Computed values

We ran DFT (r2SCAN) on tetragonal Ba$_{27}$O$_{26}$(O$_{2}$) (space group I4/mmm) and found that its ρ$_{calc}$ is 5.95 g/cc, its decomposition energy (negative if stable) is 5 meV atom⁻¹ and its cohesive energy (E$_{coh}$) is 5.16 eV/atom.

When tetragonal Cu$_{2}$HgSiO$_{4}$ (space group I$\bar{4}$2m) is calculated with r2SCAN+rVV10, the ρ$_{calc}$ is 7.34 g/cc, the decomposition energy (negative if stable) is 247 meV atom⁻¹, the cohesive energy (E$_{coh}$) is 4.45 eV/atom and the N(E$_{F}$) is 0.62 per eV per atom.

We ran DFT (r2SCAN) on SrZr4N6 (space group Cmcm) and found that its ρ$_{calc}$ is 6.03 g/cc, its decomposition energy (negative if stable) is -41 meV atom⁻¹ and its cohesive energy (E$_{coh}$) is 6.59 eV/atom.

We ran DFT-PBEsol on tetragonal KMn$_{8}$O$_{16}$ (space group P4/n) and found that its ρ$_{calc}$ is 4.62 g/cc, its decomposition energy (negative if stable) is -6 meV atom⁻¹ and its N(E$_{F}$) is 0.29 per eV per atom. Measurements on KMn8O16 (cryptomelane) find a density of 4.3 g/cm³.

We ran DFT (r2SCAN) on cubic ReIr$_{7}$ (space group Fm$\bar{3}$m) and found that its ρ$_{calc}$ is 22.37 g/cc, its decomposition energy (negative if stable) is 60 meV atom⁻¹, its cohesive energy (E$_{coh}$) is 7.19 eV/atom and its N(E$_{F}$) is 0.90 per eV per atom.

We ran DFT (r2SCAN) on BaHfP2 (space group I-42d) and found that its ρ$_{calc}$ is 5.21 g/cc and its cohesive energy (E$_{coh}$) is 4.94 eV/atom.

When natroxalate (Na$_{2}$C$_{2}$O$_{4}$) is calculated with r2SCAN+rVV10, the ρ$_{calc}$ is 2.46 g/cc and the cohesive energy (E$_{coh}$) is 5.31 eV/atom.

When tetragonal Hf$_{2}$Ge (space group I4/mcm) is calculated with DFT (r2SCAN), the ρ$_{calc}$ is 12.39 g/cc, the decomposition energy (negative if stable) is -55 meV atom⁻¹, the cohesive energy (E$_{coh}$) is 6.25 eV/atom and the N(E$_{F}$) is 0.37 per eV per atom.